DFT results

r2SCAN predicts that Nb2O2F3 (space group C2/c) has a formation energy of -3.03 eV/atom.

r2SCAN predicts that Li5InSn (space group R3m) has a formation energy of -0.40 eV/atom.

r2SCAN gives Ir3Ge7 (space group Im-3m) a formation energy of -0.23 eV/atom.

r2SCAN gives Nd2Ni11BeGe8 (space group Amm2) (no spin) a formation energy of -0.41 eV/atom.

HSE06 predicts that Zn2Si2AsP3 (space group C2) has a formation energy of -0.36 eV/atom.

r2SCAN gives Li7TaO6 (space group P1) a formation energy of -2.40 eV/atom.

r2SCAN predicts that DyCr6Ge6 (space group Amm2) has a formation energy of -0.20 eV/atom.

r2SCAN predicts that BaMn2O4 (space group P21/m) has a formation energy of -2.41 eV/atom.

r2SCAN+rVV10 gives MgAl2Te4 (space group I-4) a formation energy of -0.69 eV/atom.

r2SCAN+D4 gives HgC4N2H14Cl4 (space group P21/c) a formation energy of -0.46 eV/atom.

r2SCAN+rVV10 gives U8CuSb8Te7 (space group I4mm) a formation energy of -0.76 eV/atom.

r2SCAN+rVV10 gives CsGaS2-mC16 (space group C2/c) a formation energy of -1.25 eV/atom.